DFT results

When a Ga atom (bonded to 5 O; 3.85 Å from the defect) at interstitial H (charge +1; as a hydroxyl; nearest metals Ga at 2.3 Å, Ga at 2.4 Å, Ga at 2.7 Å, Ga at 2.9 Å and Ga at 3.1 Å) in a-Ga-Zn-O (cation ratio Ga:Zn = 5:1) is calculated with r2SCAN (remark: not checked against measurements; a learned potential made the glass; without the cell's charged background, about 0.2 eV higher per unit of positive charge; with the core hole its sign may differ), the initial-state Ga 1s core-level binding energy shift relative to the Ga average in the defect-free film is -0.04 eV and the ΔE<sub>B</sub>(Ga 1s, initial state) with respect to the same site in the defect-free cell is -0.04 eV.
We ran r2SCAN on a Ga atom (bonded to 4 O; to 5 O without the defect; 2.85 Å from the defect) at interstitial H (charge +1; as a hydroxyl; nearest metals Ga at 2.3 Å, Ga at 2.5 Å, In at 2.8 Å, Ga at 2.8 Å and In at 3.3 Å) in amorphous In-Ga oxide (In:Ga = 1:5) (remark: not checked against measurements; a learned potential made the glass; includes a lasting rearrangement of the glass; without the cell's charged background, about 0.2 eV higher per unit of positive charge; with the core hole its sign may differ) and found that its initial-state Ga 1s core-level binding energy shift relative to the Ga average in the defect-free film is -0.01 eV and its ΔE<sub>B</sub>(Ga 1s, initial state) with respect to the same site in the defect-free cell is 0.26 eV.
We ran r2SCAN on a Ga atom (bonded to 4 O; 3.34 Å from the defect) at an O vacancy holding one H (charge -1; as H on metal; the missing O was bonded to 2 Ga and 2 Zn; nearest metals Ga at 1.6 Å, Ga at 2.1 Å, Zn at 2.4 Å, Zn at 3.3 Å and Zn at 3.4 Å) in a-Ga-Zn-O (cation ratio Ga:Zn = 2:1) (remark: not checked against measurements; a learned potential made the glass; metals trap two of the electrons; includes a lasting rearrangement of the glass; without the cell's charged background, about 0.2 eV higher per unit of positive charge; with the core hole its sign may differ) and found that its initial-state Ga 1s core-level binding energy shift relative to the Ga average in the defect-free film is -0.25 eV and its ΔE<sub>B</sub>(Ga 1s, initial state) with respect to the same site in the defect-free cell is -0.01 eV.
We ran r2SCAN on a Ga atom (bonded to 4 O; 3.85 Å from the defect) at an O vacancy (charge 0; the missing O was bonded to 2 Ga and 1 Zn; nearest metals Zn at 1.5 Å, Ga at 1.9 Å, Ga at 2.4 Å, Ga at 2.9 Å and Zn at 3.2 Å) in a-Ga-Zn-O (cation ratio Ga:Zn = 1:2) (remark: not checked against measurements; a learned potential made the glass; includes a lasting rearrangement of the glass; with the core hole its sign may differ) and found that its initial-state Ga 1s core-level binding energy shift relative to the Ga average in the defect-free film is 0.50 eV and its ΔE<sub>B</sub>(Ga 1s, initial state) with respect to the same site in the defect-free cell is 0.24 eV.
We ran r2SCAN on a Ga atom (with a share of the trapped electrons; neighbours O at 1.88, 1.91 and 1.93 Å; nearest metal In at 2.96 Å; 1.59 Å from the defect) at an O vacancy (charge 0; the missing O was bonded to 3 In and 1 Ga; nearest metals Ga at 1.6 Å, In at 2.0 Å, In at 2.6 Å, In at 2.6 Å and In at 3.6 Å) in amorphous In-Ga-Zn-O (In:Ga:Zn = 3:2:1) (remark: not checked against measurements; a learned potential made the glass; with the core hole its sign may differ) and found that its initial-state Ga 1s core-level binding energy shift relative to the Ga average in the defect-free film is -0.09 eV and its ΔE<sub>B</sub>(Ga 1s, initial state) with respect to the same site in the defect-free cell is 0.18 eV.
We ran r2SCAN on a Ga atom (bonded to 4 O; 3.72 Å from the defect) at an O vacancy holding one H (charge +1; as H on metal; the missing O was bonded to 2 In and 1 Ga; nearest metals Ga at 1.7 Å, In at 2.1 Å, In at 2.3 Å, Ga at 3.4 Å and Ga at 3.5 Å) in amorphous In-Ga oxide (In:Ga = 1:2) (remark: not checked against measurements; a learned potential made the glass; without the cell's charged background, about 0.2 eV higher per unit of positive charge; with the core hole its sign may differ) and found that its initial-state Ga 1s core-level binding energy shift relative to the Ga average in the defect-free film is -0.10 eV and its ΔE<sub>B</sub>(Ga 1s, initial state) with respect to the same site in the defect-free cell is 0.09 eV.
We ran r2SCAN on a Ga atom (bonded to 4 O; 3.51 Å from the defect) at an O vacancy (charge +2; the missing O was bonded to 4 Zn; nearest metals Zn at 2.3 Å, Zn at 2.4 Å, Zn at 2.4 Å, Zn at 3.3 Å and Zn at 3.4 Å) in amorphous InGaZnO<sub>4</sub> (a-InGaZnO<sub>4</sub>) (remark: not checked against measurements; a learned potential made the glass; without the cell's charged background, about 0.2 eV higher per unit of positive charge; with the core hole its sign may differ) and found that its initial-state Ga 1s core-level binding energy shift relative to the Ga average in the defect-free film is -0.09 eV and its ΔE<sub>B</sub>(Ga 1s, initial state) with respect to the same site in the defect-free cell is 0.05 eV.
We ran r2SCAN on a Ga atom (bonded to 5 O; 3.91 Å from the defect) at an O vacancy holding two H (charge +2; as one H on metal and a hydroxyl; the missing O was bonded to 1 In, 1 Ga and 2 Zn; nearest metals Zn at 1.9 Å, Zn at 2.0 Å, Ga at 2.2 Å, In at 2.4 Å and Ga at 3.5 Å) in amorphous In-Ga-Zn oxide (In:Ga:Zn = 1:4:1) (remark: not checked against measurements; a learned potential made the glass; the structure isn't a minimum in HSE06; without the cell's charged background, about 0.2 eV higher per unit of positive charge; with the core hole its sign may differ) and found that its initial-state Ga 1s core-level binding energy shift relative to the Ga average in the defect-free film is 0.06 eV and its ΔE<sub>B</sub>(Ga 1s, initial state) with respect to the same site in the defect-free cell is 0.19 eV.